Computed values

Compound, Space group, System, Functional, Remark, Result
K4Be4AsP3, Imm2, -, HSE06 hybrid DFT, -, density 2.347 g/cm³; mean distance to the nearest neighbour 2.563 Å; lattice constant a 3.767 Å; lattice constant b 20.74 Å; lattice constant c 6.525 Å; mean distance from the K site to its 12 nearest neighbours 3.384 Å
Sr2MnO3, Immm, -0.5% uniaxial strain along [010], HSE06 hybrid DFT, -, volume 14.8 Å³/atom
intermetallic Pd5Tl, "Cmmm, no. 65", -, DFT (PBEsol), -, volume 15.6 Å³/atom
Ca4Bi2O, I4/mmm, +3% shear strain between [100] and [001], DFT-LDA, -, calculated band gap 0.59 eV
Ba2 H2 Se1, "I4/mmm, no. 139", -, HSE06 hybrid DFT, -, formation energy -1.23 eV/atom
InB3N4, Pm, -, sX-LDA, -, volume 8.4 Å³/atom
S1 Se2 Y2, "P-1, no. 2", -, r2SCAN meta-GGA, -, volume 27.9 Å³/atom
Ti4AsSbBi2, P2/m, -, PET-MAD-S 1.6 (machine-learned potential), -, bulk modulus 86 GPa
V2MoFe, Fm-3m, -, SevenNet-0 (machine-learned potential), -, formation energy -0.07 eV/atom
Cl4 Na1 O1 Ta1, "C2, no. 5", -, DD-r2SCANH+SOC, -, calculated band gap 5.05 eV
intermetallic RuIrGa2, "Fm-3m, no. 225", -, r2SCAN+rVV10, -, density of states within about 0.2 eV of the Fermi level 0.264 states/eV per atom; mean Fermi velocity 8.898 10⁵ m/s
Ca2 Cl3 O2, "C2/m, no. 12", uniaxial strain ∥ [100]: -3%, MACE-MPA-0 (machine-learned potential), doubtful: it relaxed to a cell whose proportions differ from the given one's by over 8%, lowest optical phonon at the zone centre (negative if imaginary) 84.61 cm⁻¹
As1 Sb1 Sr3, "Pmmn, no. 59", -, SCAN+rVV10, -, volume 35.2 Å³/atom
C1 N3 Nb2 V2, "P3m1, no. 156", -, r2SCAN meta-GGA, -, density 7.179 g/cm³; mean distance to the nearest neighbour 2.123 Å; lattice constant a 2.864 Å; lattice constant c 11.13 Å; mean distance from the V site to its 6 nearest neighbours 2.091 Å
Al2 B2 Ga1 N5, "Imm2, no. 44", -, r2SCAN0, -, calculated band gap 5.11 eV
I2 Mg2 S1 Sb2 Se3, "Cm, no. 8", -, DFT (PBEsol), -, mean electron effective mass 0.29 m_e